transition state of the gas-phase reaction Hf(MeCp)2(CH3)2 + Si(OH)2(OSiH3)2 → Hf(OSi(OH)(OSiH3)2)(MeCp)(CH3)2 + MeCpH, singlet path; second reactant: a molecular model of a geminal silanol; surface modeled: silica; MeCpH: 1-methylcyclopentadiene; ωB97X-D3(BJ); Hf···C separation in the bond undergoing cleavage: 2.60 Å; bond order (Mayer) of the Hf–C bond undergoing cleavage: 0.76; H···O separation in the bond undergoing cleavage: 1.24 Å; bond order (Mayer) of the H–O bond undergoing cleavage: 0.35; Hf-O distance (forming bond): 2.14 Å; forming-bond Hf-O Mayer BO: 0.50
the gas-phase reaction HfCpCl3 + cyclo[NHSiH2NHSiH2] → Hf(cyclo[NSiH2NHSiH2])Cl3 + CpH, second reactant: a molecular model of a silazane ring of two Si; surface modeled: silicon nitride; ωB97X-D3(BJ); r(Hf–C) of the reacting bond in the first reactant: 2.47 Å; Mayer bond order in reactant 1 of the Hf–C bond involved in the reaction: 1.82; Hirshfeld charge of Hf in the first reactant: 0.56 e
the transition state of the gas-phase reaction Hf(MeCp)2(CH3)2 + HOSiH2OSiH2OH → Hf(OSiH2OSiH2OH)(MeCp)(CH3)2 + MeCpH, singlet path; second reactant: a molecular model of a pair of neighbouring silanols; surface modeled: silica; MeCpH: 1-methylcyclopentadiene; ωB97X-D3(BJ) (remark: another of the model's groups binds in the highest saddle, which may lie too low); Hf···C separation in the bond undergoing cleavage: 3.32 Å; bond order (Mayer) of the Hf–C bond undergoing cleavage: 0.30; H···O separation in the bond undergoing cleavage: 1.17 Å; bond order (Mayer) of the H–O bond undergoing cleavage: 0.41; Hf-O distance (forming bond): 2.19 Å; forming-bond Hf-O Mayer BO: 0.50
transition state of the gas-phase reaction HfCpCl3 + SiH3OH → Hf(OSiH3)Cl3 + CpH, singlet path; second reactant: a molecular model of a lone silanol, in its smallest model; surface modeled: silica; ωB97X-D3(BJ); Hf···C separation in the bond undergoing cleavage: 2.55 Å; bond order (Mayer) of the Hf–C bond undergoing cleavage: 0.78; H···O separation in the bond undergoing cleavage: 1.29 Å; bond order (Mayer) of the H–O bond undergoing cleavage: 0.33; Hf-O distance (forming bond): 2.07 Å; forming-bond Hf-O Mayer BO: 0.65
transition state of the gas-phase reaction Hf(CH3)2Cp2 + Si(OH)(CH3)(OSiH3)2 → Hf(OSi(CH3)(OSiH3)2)(CH3)2Cp + CpH, singlet path; second reactant: a molecular model of a silanol beside a methyl; surface modeled: a low-k organosilicate; ωB97X-D3(BJ); Hf···C separation in the bond undergoing cleavage: 2.66 Å; bond order (Mayer) of the Hf–C bond undergoing cleavage: 0.62; H···O separation in the bond undergoing cleavage: 1.23 Å; bond order (Mayer) of the H–O bond undergoing cleavage: 0.35; Hf-O distance (forming bond): 2.12 Å; forming-bond Hf-O Mayer BO: 0.51
the gas-phase reaction HfCp2Cl2 + Si(O)(OSiH3)2 → Hf(OSi(OSiH3)2(cyclo[CHCHCHCHCH]))CpCl2, second reactant: a molecular model of a silanone, which is an Si=O; surface modeled: silica; ωB97X-D3(BJ); r(Hf···C) in the product (cleaved bond): 4.00 Å; Hf-C Mayer BO (cleaved bond, product): 0.03; d(Hf–O) of the new bond in the product: 1.93 Å; Mayer bond order (MBO) of the newly formed Hf–O bond in the product: 0.99; d(Si–C) of the new bond in the product: 1.87 Å; Mayer bond order (MBO) of the newly formed Si–C bond in the product: 0.98
gaseous HfPh(NMe2)3; PBE0-D3(BJ); central-atom-to-ligand Hf-C distance: 2.244 Å; central-atom-to-ligand Hf-N distance: 2.018 Å; q_IAO of the central Hf: 1.34 e; Bader charge of the central Hf atom: 2.39 e
gas-phase reaction HfCp2Cl2 + cyclo[NHSiH2NHSiH2] → Hf(NHSiH2NHSiH2(cyclo[CHCHCHCHCH]))CpCl2, second reactant: a molecular model of a silazane ring of two Si; surface modeled: silicon nitride; ωB97X-D3(BJ) (remark: the new group bends back onto the metal, which a surface may not allow); r(Hf···C) in the product (cleaved bond): 4.48 Å; Hf-C Mayer BO (cleaved bond, product): 0.00; d(Hf–N) of the new bond in the product: 2.09 Å; Mayer bond order (MBO) of the newly formed Hf–N bond in the product: 0.97; d(Si–C) of the new bond in the product: 1.89 Å; Mayer bond order (MBO) of the newly formed Si–C bond in the product: 0.94